Computed values

Calculations on Ni6SbTe2 (I4mm, tetragonal) (+2% biaxial strain in the (110) plane) with LDA yield a V/N of 15 Å3/atom.